Calculated properties

* monoclinic SrAs2P [C2/m]: DFT-r2SCAN elastic constant C11 87.8 GPa, elastic constant C12 33.2 GPa, elastic constant C13 32.8 GPa, elastic constant C22 103 GPa, elastic constant C23 10.7 GPa, elastic constant C33 74.0 GPa
* Sc4RuGa12 [Im-3m]: DFT-r2SCAN elastic constant C11 165 GPa, elastic constant C12 62.7 GPa, elastic constant C44 35.5 GPa
* orthorhombic Fe2CuZn [Cmm2]: DFT-r2SCAN elastic constant C44 34.6 GPa, elastic constant C55 111 GPa, elastic constant C66 115 GPa
* orthorhombic LaSc2Ga4 [Immm]: DFT-r2SCAN elastic constant C11 156 GPa, elastic constant C12 44.0 GPa, elastic constant C13 38.4 GPa, elastic constant C22 117 GPa, elastic constant C23 45.9 GPa, elastic constant C33 171 GPa
* MgIr2Zn6 [R-3m]: DFT-r2SCAN elastic constant C11 252 GPa, elastic constant C12 125 GPa, elastic constant C13 72.4 GPa, elastic constant C33 288 GPa, elastic constant C44 50.4 GPa, elastic constant C14 -2.9 GPa
* rhombohedral BaHf4S8 [R-3m]: r2SCAN+rVV10 elastic constant C11 126 GPa, elastic constant C12 27.9 GPa, elastic constant C13 19.1 GPa, elastic constant C33 55.0 GPa, elastic constant C44 17.4 GPa, elastic constant C14 -7.4 GPa
* rhombohedral Mg5Nb3N8 [R-3m]: DFT-r2SCAN elastic constant C11 452 GPa, elastic constant C12 111 GPa, elastic constant C13 80.7 GPa, elastic constant C33 412 GPa, elastic constant C44 125 GPa, elastic constant C14 20.1 GPa
* Ti6Pd5Au [Immm]: DFT-r2SCAN elastic constant C44 83.8 GPa, elastic constant C55 104 GPa, elastic constant C66 84.1 GPa
* monoclinic YFeC2 [Cc]: DFT-r2SCAN elastic constant C46 4.5 GPa
* triclinic C16H14N2O4Zn [P-1]: r2SCAN+rVV10 elastic constant C44 5.0 GPa, elastic constant C55 4.9 GPa, elastic constant C66 7.3 GPa, elastic constant C14 -1.3 GPa, elastic constant C15 6.6 GPa, elastic constant C16 -6.9 GPa
* monoclinic C10H14Cu2I2N4Se2 [P21/c]: r2SCAN+rVV10 elastic constant C44 11.2 GPa, elastic constant C55 11.4 GPa, elastic constant C66 11.2 GPa, elastic constant C15 6.5 GPa, elastic constant C25 0.8 GPa, elastic constant C35 -0.3 GPa
* triclinic Sc3Fe2Ge4 [P-1]: DFT-r2SCAN elastic constant C11 177 GPa, elastic constant C12 92.2 GPa, elastic constant C13 49.8 GPa, elastic constant C22 137 GPa, elastic constant C23 43.1 GPa, elastic constant C33 220 GPa